Calculated properties

| Compound | Symmetry | Method | Result |
|---|---|---|---|
| LaCuGeN | #129 | r²SCAN | V_zz(La) -5.82 ×10²¹ V/m²; η of the EFG at La 0.00; modulus of the lanthanum nuclear quadrupole coupling e²Qq/h 29.0 MHz; La NQR frequency ν_NQR (highest line) 6.22 MHz; V_zz(Cu) -1.37 ×10²¹ V/m²; η of the EFG at Cu 0.00 |
| Ta2Co2InSb (tantalum cobalt indium antimonide) | #122 | r²SCAN | V_zz(Sb) 1.49 ×10²¹ V/m²; η of the EFG at Sb 0.00; modulus of the antimony nuclear quadrupole coupling e²Qq/h 19.5 MHz; Sb NQR frequency ν_NQR (highest line) 5.86 MHz |
| Sr2MgZn2 intermetallic | #127 | r²SCAN | V_zz(Sr) 2.75 ×10²¹ V/m²; η of the EFG at Sr 0.28; modulus of the strontium nuclear quadrupole coupling e²Qq/h 20.3 MHz; Sr NQR frequency ν_NQR (highest line) 3.36 MHz; V_zz(Mg) 0.82 ×10²¹ V/m²; η of the EFG at Mg 0.00 |
| Sc12Cu6In intermetallic | #204 | r²SCAN | V_zz(Sc) -1.43 ×10²¹ V/m²; η of the EFG at Sc 0.50; modulus of the scandium nuclear quadrupole coupling e²Qq/h 7.61 MHz; Sc NQR frequency ν_NQR (highest line) 1.59 MHz; V_zz(Cu) 7.56 ×10²¹ V/m²; η of the EFG at Cu 0.95 |
| Y2AuZn3Al4 | P-4m2 | r²SCAN | V_zz(Y) 3.29 ×10²¹ V/m²; η of the EFG at Y 0.07 |
| BaAgAuGeSe4 | #5 | r²SCAN+rVV10 | V_zz(Ge) -2.00 ×10²¹ V/m²; η of the EFG at Ge 0.13; modulus of the germanium nuclear quadrupole coupling e²Qq/h 9.46 MHz; Ge NQR frequency ν_NQR (highest line) 1.57 MHz |
| Ba6As2PO | P21/c | r²SCAN+rVV10 | V_zz(As) -3.14 ×10²¹ V/m²; η of the EFG at As 0.77; modulus of the arsenic nuclear quadrupole coupling e²Qq/h 23.6 MHz; As NQR frequency ν_NQR (highest line) 12.9 MHz; V_zz(P) 2.05 ×10²¹ V/m²; η of the EFG at P 0.49 |
| Na3SnSiO4(BO3) | P21/m | r²SCAN | V_zz(Sn) -3.46 ×10²¹ V/m²; η of the EFG at Sn 0.10; V_zz(Si) 0.60 ×10²¹ V/m²; η of the EFG at Si 0.09; V_zz(B) 2.57 ×10²¹ V/m²; η of the EFG at B 0.42 |
| RbSb2S4 | #2 | r²SCAN+rVV10 | V_zz(Rb) -2.21 ×10²¹ V/m²; η of the EFG at Rb 0.54; modulus of the rubidium nuclear quadrupole coupling e²Qq/h 7.14 MHz; Rb NQR frequency ν_NQR (highest line) 3.74 MHz |
| LaY2Cu4Ge4 (lanthanum yttrium copper germanide) | #71 | r²SCAN | V_zz(La) 4.79 ×10²¹ V/m²; η of the EFG at La 0.44; modulus of the lanthanum nuclear quadrupole coupling e²Qq/h 23.9 MHz; La NQR frequency ν_NQR (highest line) 5.01 MHz; V_zz(Y) 3.69 ×10²¹ V/m²; η of the EFG at Y 0.02 |
| C13H14AgClN2O4S2 | #2 | r²SCAN+rVV10 | V_zz(Ag) -19.9 ×10²¹ V/m²; η of the EFG at Ag 0.13; V_zz(Cl) 0.61 ×10²¹ V/m²; η of the EFG at Cl 0.86; modulus of the chlorine nuclear quadrupole coupling e²Qq/h 1.21 MHz; Cl NQR frequency ν_NQR (highest line) 0.675 MHz |
| K3BiTa2O9 (potassium bismuth tantalum oxide) | #164 | r²SCAN | V_zz(Bi) -1.64 ×10²¹ V/m²; η of the EFG at Bi 0.00; modulus of the bismuth nuclear quadrupole coupling e²Qq/h 16.7 MHz; Bi NQR frequency ν_NQR (highest line) 2.79 MHz; V_zz(Ta) 1.03 ×10²¹ V/m²; η of the EFG at Ta 0.00 |
| Ba2Rh4BiSb3 (barium rhodium bismuth antimonide) | #115 | r²SCAN | V_zz(Ba) 2.12 ×10²¹ V/m²; η of the EFG at Ba 0.39; modulus of the barium nuclear quadrupole coupling e²Qq/h 12.1 MHz; Ba NQR frequency ν_NQR (highest line) 6.20 MHz; V_zz(Bi) -49.8 ×10²¹ V/m²; η of the EFG at Bi 0.00 |
| Tl4SeIF | #11 | r²SCAN+rVV10 | V_zz(Se) 2.55 ×10²¹ V/m²; η of the EFG at Se 0.68; V_zz(I) 4.53 ×10²¹ V/m²; η of the EFG at I 0.29; modulus of the iodine nuclear quadrupole coupling e²Qq/h 75.4 MHz; I NQR frequency ν_NQR (highest line) 22.2 MHz |
| CaPd4 intermetallic | #74 | r²SCAN | V_zz(Ca) 0.53 ×10²¹ V/m²; η of the EFG at Ca 0.37; modulus of the calcium nuclear quadrupole coupling e²Qq/h 0.519 MHz; Ca NQR frequency ν_NQR (highest line) 0.110 MHz |
| Ta4Nb3Rh intermetallic | #123 | r²SCAN | V_zz(Rh) -11.5 ×10²¹ V/m²; η of the EFG at Rh 0.00 |
| Lu2Cu2In intermetallic | #127 | r²SCAN | V_zz(Lu) 10.4 ×10²¹ V/m²; η of the EFG at Lu 0.97; modulus of the lutetium nuclear quadrupole coupling e²Qq/h 879 MHz; Lu NQR frequency ν_NQR (highest line) 170 MHz; V_zz(Cu) -3.63 ×10²¹ V/m²; η of the EFG at Cu 0.88 |
| Ba2SrF8 (barium strontium fluoride) | #12 | r²SCAN | V_zz(Ba) 8.39 ×10²¹ V/m²; η of the EFG at Ba 0.25; modulus of the barium nuclear quadrupole coupling e²Qq/h 47.9 MHz; Ba NQR frequency ν_NQR (highest line) 24.2 MHz; V_zz(Sr) -4.63 ×10²¹ V/m²; η of the EFG at Sr 0.84 |
| Cu2OSe | #63 | r²SCAN | V_zz(O) -1.93 ×10²¹ V/m²; η of the EFG at O 0.55; modulus of the oxygen nuclear quadrupole coupling e²Qq/h 1.19 MHz; O NQR frequency ν_NQR (highest line) 0.340 MHz; V_zz(Se) -18.4 ×10²¹ V/m²; η of the EFG at Se 0.58 |
| BaLaSi4N7 | #186 | r²SCAN | V_zz(Ba) 0.20 ×10²¹ V/m²; η of the EFG at Ba 0.00; modulus of the barium nuclear quadrupole coupling e²Qq/h 1.14 MHz; Ba NQR frequency ν_NQR (highest line) 0.572 MHz; V_zz(La) -4.71 ×10²¹ V/m²; η of the EFG at La 0.00 |
| C2H12Cl6N6Sn | #15 | r²SCAN+rVV10 | V_zz(Sn) 0.42 ×10²¹ V/m²; η of the EFG at Sn 0.64; V_zz(C) 2.67 ×10²¹ V/m²; η of the EFG at C 0.04 |
| ZrGeSb | #129 | r²SCAN | V_zz(Zr) -1.52 ×10²¹ V/m²; η of the EFG at Zr 0.00; modulus of the zirconium nuclear quadrupole coupling e²Qq/h 6.49 MHz; Zr NQR frequency ν_NQR (highest line) 1.95 MHz; V_zz(Ge) -17.3 ×10²¹ V/m²; η of the EFG at Ge 0.00 |
| RbAgMoBr6 (rubidium silver molybdenum bromide) | #15 | r²SCAN+U+rVV10 | V_zz(Rb) -3.19 ×10²¹ V/m²; η of the EFG at Rb 0.07; modulus of the rubidium nuclear quadrupole coupling e²Qq/h 10.3 MHz; Rb NQR frequency ν_NQR (highest line) 5.15 MHz; V_zz(Ag) -8.76 ×10²¹ V/m²; η of the EFG at Ag 0.06 |
| DyAlGe | Cmcm | r²SCAN | V_zz(Al) -2.17 ×10²¹ V/m²; η of the EFG at Al 0.28; modulus of the aluminum nuclear quadrupole coupling e²Qq/h 7.70 MHz; Al NQR frequency ν_NQR (highest line) 2.28 MHz; V_zz(Ge) 6.36 ×10²¹ V/m²; η of the EFG at Ge 0.47 |